Simulation summary

Crystal & Space group & System & Theory & Remark & Result & measured \\
\hline
Tl & P63/mmc & at 4.5 GPa & PBE+D3(BJ) & - & density of states within about 0.2 eV of the Fermi energy 0.399 states/eV per atom; Fermi velocity averaged over the Fermi surface 12.04 10⁵ m/s; direction-averaged Drude plasma frequency 8.465 eV; in-plane Drude plasma frequency 7.955 eV; bare c-axis plasma frequency ωp,c 9.403 eV; directionally averaged resistivity–mean free path product 9.673 10⁻¹⁶ Ω m² & - \\
NiLiO2 & C2/m & (100) plane strained biaxially by +4.5%, remaining dimensions unchanged & DFT-PBE & - & density of states within about 0.2 eV of the Fermi energy 0.406 states/eV per atom; Fermi velocity averaged over the Fermi surface 1.554 10⁵ m/s; spin polarisation in the vicinity of the Fermi level 99.87 %; maximum site-projected spin moment 0.749 μ_B & - \\
Ni5Hf & F-43m & - & DFT (LDA) & - & density of states within about 0.2 eV of the Fermi energy 1.058 states/eV per atom & - \\
MoTa2HfC4 & R3m & uniaxial strain ∥ [1-100]: +3% & DFT (r2SCAN) & - & density of states within about 0.2 eV of the Fermi energy 0.325 states/eV per atom; strain energy per atom 14.78 meV atom⁻¹; uniaxial stress (tension positive) 13.96 GPa & - \\
Ni2HfSi2 & I4/mmm & - & DFT-PBEsol & - & density of states within about 0.2 eV of the Fermi energy 0.530 states/eV per atom & - \\
ZrN & P63/mmc & - & DFT (LDA) & - & density of states within about 0.2 eV of the Fermi energy 0.377 states/eV per atom & - \\
ω-Zr & P6/mmm & - & revTPSS & - & density of states within about 0.2 eV of the Fermi energy 0.982 states/eV per atom; Fermi velocity averaged over the Fermi surface 3.320 10⁵ m/s & - \\
V2PAsS6 & Cm & - & PBE+D3(BJ) & - & density of states within about 0.2 eV of the Fermi energy 0.519 states/eV per atom; spin polarisation in the vicinity of the Fermi level 99.88 %; maximum site-projected spin moment 1.744 μ_B & - \\
TaWN2 & P-6m2 & on the lattice of TaNbN2 & DFT-PBEsol & - & density of states within about 0.2 eV of the Fermi energy 0.447 states/eV per atom; Fermi velocity averaged over the Fermi surface 5.225 10⁵ m/s & - \\
Ba2P & R-3m & - & r2SCAN+D3(BJ) & - & density of states within about 0.2 eV of the Fermi energy 0.483 states/eV per atom; Fermi velocity averaged over the Fermi surface 3.800 10⁵ m/s & - \\
AuF & Fm-3m & - & LDA (VWN) & - & density of states within about 0.2 eV of the Fermi energy 0.826 states/eV per atom; Fermi velocity averaged over the Fermi surface 2.652 10⁵ m/s & - \\
Pd2PtTiSi4 & Pm & - & DFT (r2SCAN) & - & density of states within about 0.2 eV of the Fermi energy 0.441 states/eV per atom & - \\
Si2GeSn & P3m1 & -1.5% uniaxial strain along [1-100] & DFT (r2SCAN) & - & density of states within about 0.2 eV of the Fermi energy 0.063 states/eV per atom; strain energy per atom 2.047 meV atom⁻¹; uniaxial stress (tension positive) -1.743 GPa & - \\
Zr2Hf2C3N & R-3m & biaxially strained by +0.8% in the (10-10) plane & WC & - & density of states within about 0.2 eV of the Fermi energy 0.173 states/eV per atom & - \\
MoP & P-6m2 & - & WC & - & density of states within about 0.2 eV of the Fermi energy 0.407 states/eV per atom; Fermi velocity averaged over the Fermi surface 6.008 10⁵ m/s & - \\
gamma-Nb4N3 & I4/mmm & sheared by +3.6% between the [110] and [001] axes & DFT (r2SCAN) & - & density of states within about 0.2 eV of the Fermi energy 0.370 states/eV per atom & - \\
PtPdTe2 & P-3m1 & - & DFT (r2SCAN) & - & density of states within about 0.2 eV of the Fermi energy 0.489 states/eV per atom & - \\
LiInO & P4/mmm & biaxially strained by -1.5% in the (001) plane & DFT-PBEsol & - & density of states within about 0.2 eV of the Fermi energy 0.148 states/eV per atom; strain energy per atom 3.492 meV atom⁻¹; average in-plane stress (tensile positive) -2.595 GPa & - \\
Fe & Fm-3m & - & DFT (LDA) & doubtful & density of states within about 0.2 eV of the Fermi energy 1.609 states/eV per atom; Fermi velocity averaged over the Fermi surface 3.809 10⁵ m/s; shear modulus (VRH average) 206.2 GPa; aggregate Young's modulus Y (VRH) 516.9 GPa; c11 518.8 GPa; c12 264.3 GPa & Fe (Im-3m): shear modulus 83 GPa (298 K); Fe (α, Im-3m): Young's modulus 200 GPa \\
RbCu4S3 & P4/mmm & +5.4% shear strain between [110] and [001] & DFT-PBE & - & density of states within about 0.2 eV of the Fermi energy 0.519 states/eV per atom; strain energy per atom 3.097 meV atom⁻¹; σ_shear 1.001 GPa & - \\
Sn4Cu & Ccce & - & WC & - & density of states within about 0.2 eV of the Fermi energy 0.431 states/eV per atom & - \\
Ni2HfSrSb4 & P4mm & at p = 2 GPa & DFT-PBE & - & density of states within about 0.2 eV of the Fermi energy 0.547 states/eV per atom & - \\
rock salt GdAs & - & - & LDA (VWN) & - & density of states within about 0.2 eV of the Fermi energy 0.109 states/eV per atom; spin polarisation in the vicinity of the Fermi level 30.24 %; maximum site-projected spin moment 6.932 μ_B & - \\
Ti2LiNaO4 & C2/m & biaxially strained by +1% in the (001) plane & DFT-PBEsol & - & density of states within about 0.2 eV of the Fermi energy 0.447 states/eV per atom; strain energy per atom 1.533 meV atom⁻¹; average in-plane stress (tensile positive) 2.829 GPa & - \\
MoW2 & P-3m1 & - & WC & - & density of states within about 0.2 eV of the Fermi energy 0.501 states/eV per atom; Fermi velocity averaged over the Fermi surface 7.920 10⁵ m/s & - \\
Al5Ru & Amm2 & - & DFT (r2SCAN) & - & density of states within about 0.2 eV of the Fermi energy 0.357 states/eV per atom & - \\
HfZr2N3 & P-3m1 & - & TPSS & - & density of states within about 0.2 eV of the Fermi energy 0.310 states/eV per atom & - \\
NbMoRuCo & Pmmm & - & DFT (LDA) & - & density of states within about 0.2 eV of the Fermi energy 1.039 states/eV per atom; Fermi velocity averaged over the Fermi surface 4.633 10⁵ m/s; shear modulus (VRH average) 86.00 GPa; aggregate Young's modulus Y (VRH) 234.0 GPa; Poisson's ratio (Voigt–Reuss–Hill average) 0.360; isotropic aggregate VP 6.127 km/s & - \\
WSiC2 & P63mc & - & optB88-vdW & - & density of states within about 0.2 eV of the Fermi energy 0.351 states/eV per atom & - \\
Sn2AuPdAg4 & Pm & - & DFT-PBEsol & - & density of states within about 0.2 eV of the Fermi energy 0.312 states/eV per atom & - \\
InSc2P3 & P-6m2 & in the unit cell of Sc2GaP3 & MS2 & - & density of states within about 0.2 eV of the Fermi energy 0.167 states/eV per atom & - \\
NbVN2 & P3m1 & +2% uniaxial strain along [1-100] & DFT-PBE & doubtful: the average over energy may be far from the value at the Fermi level itself, and can even change the other way & density of states within about 0.2 eV of the Fermi energy 0.575 states/eV per atom & - \\